Q: What does r2SCAN give for Ta3Nb3C5N (Pm)?
A: The E_form is -0.4 eV/atom.

Task: estimate the PBEsol result for awaruite (FeNi3).
Answer: E_form -0.1 eV/atom

Task: estimate the PBE result for rhombohedral CdZnGe2O6 (No. 146).
Answer: E_form -1.5 eV/atom

Task: estimate the PET-MAD-S 1.6 (machine-learned potential) result for trigonal TiNb2MoN4 (No. 164).
Answer: E_form -1.2 eV/atom

Task: estimate the SevenNet-0 (machine-learned potential) result for a sheet of YCI (C2/m) (1 layer) (remark: doubtful: it includes the strain energy of another functional's geometry).
Answer: E_form -1.0 eV/atom

Task: estimate the LDA result for hexagonal TiMoSi2 (No. 187) (remark: doubtful: it includes the strain energy of another functional's geometry).
Answer: E_form -0.4 eV/atom

Q: What does PBE+D3(BJ) give for a sheet of CdTiCl6 (C2) (1 layer)?
A: The E_form is -1.4 eV/atom.

Task: estimate the PBEsol result for Pd4Ni2Ge3 (Amm2).
Answer: E_form -0.5 eV/atom

Q: What does PET-OMat-S (machine-learned potential) give for a sheet of alpha-SnSe (Pnma) (1 layer) (remark: doubtful: it includes the strain energy of another functional's geometry)?
A: The E_form is -0.4 eV/atom.

Q: What does PET-OMat-S (machine-learned potential) give for trigonal CdHgTe2 (No. 156)?
A: The E_form is -0.3 eV/atom.

Q: What does PBE+D3(BJ) give for a sheet of α-TiCl3 (R-3) (1 layer)?
A: The E_form is -1.7 eV/atom.

Q: What does MACE-MPA-0 (machine-learned potential) give for monoclinic NbWS2Se2 (No. 6) (remark: doubtful: it includes the strain energy of another functional's geometry)?
A: The E_form is -0.8 eV/atom.